We ran LAK ΔSCF on r²SCAN geometries on a Zn atom (neighbours O at 1.94, 1.95 and 1.97 Å; H at 1.69 Å; nearest metal Zn at 2.88 Å; 1.69 Å from the defect) at an O vacancy holding one H (charge +1; as H on metal; the missing O was bonded to 2 In and 2 Zn; nearest metals Zn at 2.0 Å, In at 2.1 Å, Zn at 2.1 Å, In at 2.5 Å and Zn at 2.9 Å) in amorphous In-Zn oxide (In:Zn = 1:2) (remark: not checked against measurements; a learned potential made the glass; without the cell's charged background, about 0.2 eV higher per unit of positive charge) and found that its core-level Zn 2p binding-energy shift (relative to its element's mean in the defect-free film) is 0.22 eV.
We ran LAK ΔSCF on r²SCAN geometries on a Zn atom (with a share of the trapped electrons; neighbours O at 2.03, 2.04 and 2.13 Å; nearest metal Zn at 2.61 Å; 2.01 Å from the defect) at an O vacancy holding one H (charge -1; as H on metal; the missing O was bonded to 4 Zn; nearest metals Zn at 1.9 Å, Zn at 2.0 Å, Zn at 2.1 Å, Zn at 2.2 Å and Zn at 3.4 Å) in amorphous Ga-Zn oxide (Ga:Zn = 1:5) (remark: not checked against measurements; a learned potential made the glass; it may ionize in a larger cell; metals trap two of the electrons, and in HSE06 such forms are almost never as stable as charge +1; without the cell's charged background, about 0.2 eV higher per unit of positive charge) and found that its core-level Zn 2p binding-energy shift (relative to its element's mean in the defect-free film) is -0.44 eV.